{"compound": "Ag₂Ca₃F₈", "space_group": "P2/m, monoclinic", "method": "r²SCAN", "conduction-band effective mass [m_0]": 0.98}
{"compound": "PdBaSeS", "space_group": "P2₁/m, monoclinic", "method": "WC", "formation energy from the elements [eV/atom]": -1.3}
{"compound": "NiPt₂Co", "space_group": "Pmm2, orthorhombic", "system": "neutral Pt on the Ni site, 32-atom cell, chemical potentials of the pure elements", "method": "r2SCAN+rVV10", "remark": "doubtful: it includes the strain energy of another functional's geometry", "formation energy [eV]": -0.1}
{"compound": "In4GaPSb4", "space_group": "Cm", "system": "neutral Sb vacancy (site 1 of 4), 30-atom cell, from the pure elements", "method": "WC", "remark": "doubtful: it includes the strain energy of another functional's geometry", "formation energy [eV]": 2.2}
{"compound": "CdHgSeTe", "space_group": "P3m1", "system": "neutral Cd-on-Hg antisite (next to 4 Te), 48-atom cell, from the pure elements", "method": "DFT-LDA", "remark": "doubtful: it includes the strain energy of another functional's geometry", "formation energy [eV]": -0.4}
{"compound": "GeBi₂Te₄", "space_group": "R-3m, rhombohedral", "system": "Be replacing Ge, 1 out of 4", "method": "r2SCAN+rVV10", "substitutional energy [eV]": 0.1}
{"compound": "Cd4Zn3Te7", "space_group": "Imm2", "system": "neutral Cd vacancy (site 3 of 4), 28-atom cell, from the pure elements", "method": "HSE", "remark": "doubtful: it includes the strain energy of another functional's geometry", "formation energy [eV]": 3.3}
{"compound": "RhCr₈(101) slab", "space_group": "I4/mmm, tetragonal", "system": "slab thickness = 8.1 Å", "method": "GGA-PBEsol", "DOS within ~0.2 eV of EF [states/eV per atom]": 1.159}
{"compound": "Ni3Sn2Sb2", "space_group": "P1", "system": "neutral Sb-on-Sn antisite (6-fold site), 35-atom cell", "method": "r2SCAN+rVV10", "DOS within ~0.4 eV of EF [states/eV per atom]": 0.414}
{"compound": "In₂ZnPd₃(101) slab", "space_group": "P4/mmm, tetragonal", "system": "slab thickness = 12.0 Å", "method": "r2SCAN+SOC", "remark": "doubtful: it includes the strain energy of another functional's geometry", "surface energy [J m-2]": 1.3}
{"compound": "RhPdZnGa", "space_group": "F-43m", "method": "PET-MAD-S 1.6 (machine-learned potential)", "mean atomic volume [Å^3/atom]": 14}
{"compound": "ReMo₂ZrS₈", "space_group": "Pmm2, orthorhombic", "system": "Bi replacing Mo (site 2 of 2), 1 out of 4", "method": "HSE06+D3(BJ)", "substitutional energy [eV]": 4.6}
{"compound": "FeK₃O₂", "space_group": "P4₁2₁2, tetragonal", "system": "N replacing O, 1 out of 8", "method": "r²SCAN", "remark": "doubtful", "calculated largest energy gap near the Fermi level [eV]": 1.045}
{"compound": "Ti2Nb2CN3", "space_group": "P4mm", "method": "PET-OMat-S (machine-learned potential)", "mean atomic volume [Å^3/atom]": 11}
{"compound": "SnScMg₂", "space_group": "P4/mmm, tetragonal", "system": "Bi replacing Sn, 1 out of 8", "method": "GGA-PBEsol", "substitutional energy [eV]": 0.5}
{"compound": "LaNiO3", "space_group": "R-3c", "system": "(11-20) surface, 8.1 Å film", "method": "AM05", "net magnetization [μB/atom]": 0.1}
{"compound": "In₂Cu₁₇", "space_group": "R-3m, rhombohedral", "system": "Ni replacing Cu (14-fold site), 1 out of 34", "method": "GGA-PBEsol", "substitutional energy [eV]": 0.0}
{"compound": "ZnSn₃Cd₂O₆", "space_group": "Cm, monoclinic", "system": "neutral F interstitial defect, supercell of 24 atoms", "method": "r2SCAN+D3(BJ)", "calculated largest energy gap near the Fermi level [eV]": 0.674, "calculated HOMO-LUMO gap [eV]": 0.000}
{"compound": "Cu₃Ni₂Mg(0001) slab", "space_group": "R-3m, rhombohedral", "system": "slab thickness = 12.5 Å", "method": "DFT-LDA", "work function Φ [eV]": 4.1}
{"compound": "delafossite InCuO₂", "system": "Se replacing O, 1 out of 14", "method": "r²SCAN", "calculated largest energy gap near the Fermi level [eV]": 0.691, "calculated HOMO-LUMO gap [eV]": 0.691}
{"compound": "Pb₃MgS₃Se", "space_group": "R3m, rhombohedral", "system": "neutral Se vacancy, 32-atom cell, chemical potentials of the pure elements", "method": "HSE", "remark": "doubtful: it includes the strain energy of another functional's geometry", "formation energy [eV]": 2.3}
{"compound": "Al₅AgNi₄", "space_group": "P4/mmm, tetragonal", "system": "neutral Ag vacancy, supercell of 40 atoms", "method": "r²SCAN", "DOS within ~0.4 eV of EF [states/eV per atom]": 0.363}
{"compound": "Ti3Ir2NiIn2Al", "space_group": "Amm2", "system": "(010) surface, 12.6 Å film", "method": "GGA-PBEsol", "work function Φ [eV]": 4.5}
{"compound": "In₄TaTi₅", "space_group": "P4/mmm, tetragonal", "method": "GGA-PBEsol", "DOS within ~0.4 eV of EF [states/eV per atom]": 1.002}